crystal & space group & method & remark & electron effective mass m* [m_0] \\
\hline
ScNbO₄ & P4̄m2 & TPSS & doubtful & 0.63 \\